## near-interface O vacancy in SiO2/Si3N4, 5.2 Å into the amorphous SiO2 from interface 2, at a site bonded to 2 Si
HSE06 results
remark: one site in one model; a metastable level; not converged with the cell's size; this method missed its lab check
vertical level above valence band of amorphous Si3N4 (charge +2 to +1): 3.65 eV
relaxation energy after the vertical transition (charge +2 to +1): 2.49 eV
mass-weighted displacement ΔQ between the charge states (+2/+1): 4.1 amu^½ Å